Simulation summary

## RbHgBr3 (rubidium mercury bromide) (C2/m), (001) facet, 5.1 Å film
LDA results
ionization potential: 6.80 eV